baddeleyite-type hafnia, vacancy–H complex (V_Hf–H_i), ground-state structure at each charge state q by HSE06 hybrid DFT (remark: it may have changed its form; not checked against measurements) → strain-induced shift in formation energy for charge state q = -1 with EF at the valence band maximum, uniaxial stress along [100], ε = -1% 43 meV